Simulation summary

| Formula | Space group | System | Theory | Remark | Result |
|---|---|---|---|---|---|
| BaHg2Si2Se7 | Pc | neutral native Ba interstitial, 24-atom simulation cell, with respect to the elemental phases | PBEsol | - | energy of formation -2.9 eV |
| In2SeS | P3m1 | two-dimensional (2D) nanosheet, N = 2 layers | PBE | - | EA 4.5 eV |
| Bi2Sb2Se3S3 | Cm | - | PET-MAD-S 1.6+D3(BJ) (machine-learned potential) | - | volume per atom 26 Å³ per atom |
| vanadium disilicide (VSi2) | Fddd | (001) surface, d_slab = 10.4 Å | PBEsol | doubtful: it includes the strain energy of another functional's geometry | γ_surf 2.3 J m-2 |